First-principles data

Formula & Space group & Theory & Valence spin splitting [meV] & Valence spin splitting coefficient α [eV Å] & Conduction spin splitting [meV] & Conduction spin splitting coefficient α [eV Å] \\
\hline
C14H6Cl2F4N6 & P21/c & r2SCAN + SOC & 0.00 & 0.00 & 0.00 & 0.00 \\